DFT results

We ran r2SCAN on monoclinic Al$_{4}$N$_{3}$Sb [Pm, monoclinic] and found that its average distance from the Al site to its first coordination shell is 1.951 Å.

When monoclinic Sr$_{2}$Zn$_{2}$In$_{2}$Al$_{3}$Ga [C2, monoclinic] is calculated with r2SCAN, the average distance from the Al site to its first coordination shell is 2.811 Å.

When monoclinic Cd$_{3}$Al$_{3}$Bi$_{3}$SeS$_{2}$ [Cm, monoclinic] is calculated with r2SCAN, the average distance from the Al site to its first coordination shell is 2.519 Å.